AM05 predicts that NaScBi2As2 (Pm) (with the lattice vectors of NaScBi2Sb2) (remark: doubtful) has a DOS at the Fermi level of 0.558 states/eV per atom. PET-OMAD-S (machine-learned potential) predicts that HfTa2Nb2C5 (Imm2) (under biaxial strain of +3% in the (001) plane) has a volume per atom of 11.6 Å3/atom.